Calculated properties

According to r2SCAN, tetragonal MgNbN2 (magnesium niobium nitride) [No. 141] has an atomic volume of 10 Å³/atom.

According to r2SCAN+rVV10, a neutral vacancy on the Sb sublattice in monoclinic CsSb2O4(PO4) [No. 12] has a vacancy-induced Δμ_tot of 1 μ_B.

According to r2SCAN, rhombohedral Sr3Y(BO3)3 [No. 148] has a single-particle level of the hole polaron measured from the VBM of 2.35 eV and an energy gain upon hole self-trapping of 0.979 eV.

According to HSE06, 2H delafossite AgInO2 has a computed E_g of 1.6 eV. In experiments on AgInO2 (R-3m), the band gap is 2.0 eV.

According to r2SCAN, orthorhombic intermetallic LiCaBi [No. 62] has a bulk modulus of 34 GPa.

At the r2SCAN level, trigonal intermetallic Co2AlSn2 [No. 164] shows a ΔH_f of -0.1 eV atom⁻¹.

At the r2SCAN level, the (001) facet of monoclinic Ti2Cr2C3 (titanium chromium carbide) [No. 12] shows a specific surface energy of 2.3 J m⁻².

According to r2SCAN, orthorhombic Ca3Si4 (calcium silicide) [No. 71] has a magnetic moment per atom of 0.0 μB/atom.

At the HSE06 with spin-orbit coupling level, monoclinic KTl2BS3 [No. 11] shows a difference between the direct and fundamental band gaps (HSE06+SOC) of 0.00 eV and a HSE06 energy gap without minus with spin-orbit interaction of 0.25 eV.

According to r2SCAN+rVV10, tetragonal Cd8Zn23MnTe32 (cadmium zinc manganese telluride) [No. 111] (remark: the magnetic order is undecided) has a magnetic moment per atom of 0.1 μB/atom.

At the r2SCAN level, hexagonal ordered GdMg1.5Cd0.5 [No. 194] shows a shear elastic modulus of 28 GPa and a Young modulus of 71 GPa.

According to r2SCAN+rVV10, Ba4LaS5 [I4/m] has an atomic volume of 31 Å³/atom.